According to DFT (PBEsol), orthorhombic B₄PAsSb₂ (No. 25) has a volume of 15.0 Å3/atom.